Simulation summary

| crystal | case | theory | remark | areal density of Hf(film)–Ru(electrode) contacts [per nm²] | shortest distance from a film hafnium atom to an electrode ruthenium atom [Å] | average Hf(film)–Ru(electrode) contact distance [Å] |
|---|---|---|---|---|---|---|
| short-circuited Ru(0001)/Pca2_1-Hf0.5Zr0.5O2(111)/Ru(0001) heterostructure | 6 cation planes thick, ordered alloy, hcp Ru strained to fit the film, abrupt single-domain model, polarization counted from cubic fluorite, with Nb in place of all the outermost cations and 1/2 O added for each outermost cation at its top interface, polarized away from the top interface, at the interface that the polarization points toward | r2SCAN+rVV10 | not checked against measurements | 13.3 | 2.97 | 3.28 |